Calculated properties

tetragonal ScNiAl5 (P4/mmm) was studied in r²SCAN, where its colour CIELAB (L*) equals 80, its colour CIELAB (a*) equals -1, its colour CIELAB (b*) equals 3 and its colour CIELAB (C*) equals 3. Within r²SCAN, tetragonal YPd2Zn4 (P42/mnm) is found to have a colour CIELAB (L*) of 81, a colour CIELAB (a*) of 2, a colour CIELAB (b*) of 6 and a colour CIELAB (C*) of 6. L12 MnZn3 (Pm-3m) was studied in r²SCAN, where its colour CIELAB (L*) equals 82, its colour CIELAB (a*) equals 1, its colour CIELAB (b*) equals 1 and its colour CIELAB (C*) equals 1. Within r²SCAN, Sc2MnCo2 (Immm) is found to have a colour CIELAB (L*) of 79, a colour CIELAB (a*) of -2, a colour CIELAB (b*) of 2 and a colour CIELAB (C*) of 2. 9R Li was studied in r²SCAN, where its colour CIELAB (L*) equals 98, its colour CIELAB (a*) equals 0.00, its colour CIELAB (b*) equals 0.00 and its colour CIELAB (C*) equals 0.00. monoclinic NiPS (P21/c) was studied in r²SCAN, where its colour CIELAB (L*) equals 74, its colour CIELAB (a*) equals 1, its colour CIELAB (b*) equals 2 and its colour CIELAB (C*) equals 3. tetragonal ordered BaZn2Ga0.5Al1.5 (P-4m2) was studied in r²SCAN, where its colour CIELAB (L*) equals 78, its colour CIELAB (a*) equals 3, its colour CIELAB (b*) equals -1 and its colour CIELAB (C*) equals 3. Within r²SCAN, hexagonal Hf4InC2Te (P-6m2) is found to have a colour CIELAB (L*) of 73, a colour CIELAB (a*) of 0.00, a colour CIELAB (b*) of 5 and a colour CIELAB (C*) of 5. Within r²SCAN, hexagonal Hf2GaN (P63/mmc) is found to have a colour CIELAB (L*) of 77, a colour CIELAB (a*) of -1, a colour CIELAB (b*) of -4 and a colour CIELAB (C*) of 4. Mn6AlSi (P4/mmm) was studied in r²SCAN, where its colour CIELAB (L*) equals 77, its colour CIELAB (a*) equals 0.00, its colour CIELAB (b*) equals 2 and its colour CIELAB (C*) equals 2. Within r²SCAN, Hf3SiC (Cmcm) is found to have a colour CIELAB (L*) of 71, a colour CIELAB (a*) of 1, a colour CIELAB (b*) of -1 and a colour CIELAB (C*) of 1. hexagonal Sc3Mg3PtAu2 (P-62m) was studied in r²SCAN, where its colour CIELAB (L*) equals 78, its colour CIELAB (a*) equals 4, its colour CIELAB (b*) equals 3 and its colour CIELAB (C*) equals 5. Within r²SCAN, orthorhombic Sc2RhPtIn4 (Amm2) is found to have a colour CIELAB (L*) of 77, a colour CIELAB (a*) of 1, a colour CIELAB (b*) of -3 and a colour CIELAB (C*) of 3. monoclinic AuSn3P (P21/m) was studied in r²SCAN+rVV10, where its colour CIELAB (L*) equals 81, its colour CIELAB (a*) equals 2, its colour CIELAB (b*) equals 1 and its colour CIELAB (C*) equals 3. tetragonal La2ScIn (I4/mmm) was studied in r²SCAN, where its colour CIELAB (L*) equals 84, its colour CIELAB (a*) equals 0.00, its colour CIELAB (b*) equals 0.00 and its colour CIELAB (C*) equals 1. Within r²SCAN, rhombohedral La4ZnAl3 (R-3m) is found to have a colour CIELAB (L*) of 82, a colour CIELAB (a*) of 0.00, a colour CIELAB (b*) of -7 and a colour CIELAB (C*) of 7. Within r²SCAN, monoclinic Sc2Cu2Zn3 (C2/m) is found to have a colour CIELAB (L*) of 80, a colour CIELAB (a*) of 1, a colour CIELAB (b*) of 6 and a colour CIELAB (C*) of 6. Within r²SCAN, rhombohedral Mg2Au4InSn (R-3m) is found to have a colour CIELAB (L*) of 92, a colour CIELAB (a*) of 0.00, a colour CIELAB (b*) of -1 and a colour CIELAB (C*) of 1. orthorhombic MgAg3ZnAl (Cmcm) was studied in r²SCAN, where its colour CIELAB (L*) equals 87, its colour CIELAB (a*) equals 1, its colour CIELAB (b*) equals 2 and its colour CIELAB (C*) equals 2. Within r²SCAN, Mo2Rh4Pt3 (C2/m) is found to have a colour CIELAB (L*) of 88, a colour CIELAB (a*) of 0.00, a colour CIELAB (b*) of 1 and a colour CIELAB (C*) of 1. YCu4Au (F-43m) was studied in r²SCAN, where its colour CIELAB (L*) equals 77, its colour CIELAB (a*) equals -8, its colour CIELAB (b*) equals -3 and its colour CIELAB (C*) equals 9. YPt8P2 (C2/m) was studied in r²SCAN, where its colour CIELAB (L*) equals 80, its colour CIELAB (a*) equals 0.00, its colour CIELAB (b*) equals 3 and its colour CIELAB (C*) equals 3. LaScSi (P4/nmm) was studied in r²SCAN, where its colour CIELAB (L*) equals 76, its colour CIELAB (a*) equals -2, its colour CIELAB (b*) equals 1 and its colour CIELAB (C*) equals 2. Within r²SCAN, orthorhombic La6RuZn5 (Immm) is found to have a colour CIELAB (L*) of 82, a colour CIELAB (a*) of -3, a colour CIELAB (b*) of 2 and a colour CIELAB (C*) of 3. tetragonal V2Co9Ga (P4/mmm) was studied in r²SCAN, where its colour CIELAB (L*) equals 85, its colour CIELAB (a*) equals 1, its colour CIELAB (b*) equals 3 and its colour CIELAB (C*) equals 4. ZrPdGa (P-6m2) was studied in r²SCAN, where its colour CIELAB (L*) equals 76, its colour CIELAB (a*) equals 0.00, its colour CIELAB (b*) equals 1 and its colour CIELAB (C*) equals 1. tetragonal Ca2MgPd3Al4 (P-4m2) was studied in r²SCAN, where its colour CIELAB (L*) equals 90, its colour CIELAB (a*) equals -2, its colour CIELAB (b*) equals 13 and its colour CIELAB (C*) equals 13. Within r²SCAN, orthorhombic La2Au3Ga5 (Ibam) is found to have a colour CIELAB (L*) of 77, a colour CIELAB (a*) of 1, a colour CIELAB (b*) of 2 and a colour CIELAB (C*) of 2. Within r²SCAN, hexagonal SrIrGe (P63/mmc) is found to have a colour CIELAB (L*) of 78, a colour CIELAB (a*) of -2, a colour CIELAB (b*) of 1 and a colour CIELAB (C*) of 2. SrNiZn (C2/m) was studied in r²SCAN, where its colour CIELAB (L*) equals 79, its colour CIELAB (a*) equals -1, its colour CIELAB (b*) equals 0.00 and its colour CIELAB (C*) equals 1. orthorhombic Mo2Rh3Ir3 (Amm2) was studied in r²SCAN, where its colour CIELAB (L*) equals 84, its colour CIELAB (a*) equals 1, its colour CIELAB (b*) equals -2 and its colour CIELAB (C*) equals 2. Within r²SCAN, orthorhombic Mg8In3Ga2 (Cmmm) is found to have a colour CIELAB (L*) of 85, a colour CIELAB (a*) of -2, a colour CIELAB (b*) of -5 and a colour CIELAB (C*) of 5.